{"formula": "Cd2SeS", "sg": "Pmc21", "xc": "DFT-PBEsol", "electron effective mass [m_e]": 0.08}